Crystal; Symmetry; Method; Remark; Result
Sr3Pd6In2; Im-3m; r²SCAN; -; number of interstitial electrons per formula unit 0.14
CuS2ScSeSr; Cmcm; r²SCAN; -; "mean Bader atomic volume of strontium 18.7 Å³; mean Bader atomic volume of copper 12.9 Å³; mean Bader atomic volume of scandium 10.4 Å³; mean Bader atomic volume of selenium 28.5 Å³; mean Bader atomic volume of sulfur 28.6 Å³"
Ag3Au2Zn9; C2/m; r²SCAN; -; ρλ along the worst axis 17.2 ×10⁻¹⁶ Ω m²
Ba2GeNi2; R-3m; HSE; -; calculated Eg 0.0 eV
Ge2IrLa5; Pbam; r²SCAN; -; calculated energy gap including spin-orbit interaction 0.00 eV
Li2YPuS4; P2/m; r²SCAN; -; net magnetization 0.35 T
CuNiP2Sr2; P-6m2; r²SCAN; metallic, and in good metals electrons carry most of the heat; "electronic thermal conductivity from the Wiedemann–Franz law at 300 K 33 W m-1 K-1; B/G 1.63; P-wave velocity VP 5.39 km s⁻¹; vt 3.13 km s⁻¹; mean sound speed 3.47 km s⁻¹; TD 379 K; κph,min 0.87 W m-1 K-1"
Mn3Te4; C2/m; r²SCAN; -; "net magnetization 0.82 T; electron spin polarisation at εF 99 %"
C7H8BiBr3Te; P2_1/c; r2SCAN shifted to the HSE06 gap + SOC; -; "static index of refraction (electronic only) 2.14; high-frequency dielectric constant 4.59; index of refraction at 589 nm 2.35; long-wavelength birefringence 0.104; birefringence Δn at 589 nm 0.280; direct-transition absorption onset at α = 1 × 10⁴ cm⁻¹ 2.71 eV"
AuPd6Zn3; P2_1/m; r²SCAN; -; formation energy per atom -0.4 eV per atom
InRhY2; P4/mmm; r²SCAN; -; "optical absorption per unit volume of a small spherical particle in water between 400 and 700 nm 18 μm²/μm³; optical absorption per unit volume of a small spherical particle in water between 700 and 1350 nm 6.9 μm²/μm³"
AlCuSe2; P4_2/m; r2SCAN+rVV10; -; stiffness matrix element C16 1.2 GPa
GaN3Ti4; P6_3/mmc; r²SCAN; -; "imaginary part of the interband dielectric function at 3 eV 9.6; imaginary part of the interband dielectric function at 5 eV 9.5"
AlFeMgO4; P4_122; r2SCAN+U; -; "electron density-of-states effective mass 19 m_e; effective DOS Nc (T = 300 K) 2.1e+21 cm^-3; energy difference from the first conduction band to the next with the same spin 0.00 eV; hole effective mass 2.4 m_e; valence-band density-of-states effective mass 6.3 m_e; Nv at 300 K 3.9e+20 cm^-3"
C14H28Eu2N4O24; P-1; r2SCAN+rVV10; -; incompressibility 25 GPa
CsPd2Te3; P-3m1; r2SCAN+rVV10 shifted to the HSE06 gap; -; "ordinary index no at 589 nm (E ⊥ c) 4.38; refractive index n in the crystallographic c direction at λ = 589 nm 3.29"